Simulation summary

We ran r²SCAN+rVV10 on a surface As atom (bonded to 2 Ga, and to O of the adsorbate; 0.2 Å above the adsorbate-free surface's top heavy atom) beside adsorbed atomic O on clean GaAs(110) slab (0.74 nm⁻² coverage) (remark: a bond of the surface opens) and found that its min. As-Ga bond distance is 2.41 angstrom, its longest As–Ga bond length is 2.51 angstrom and its distance from surface As to the bonded O atom of the adsorbate is 1.80 angstrom.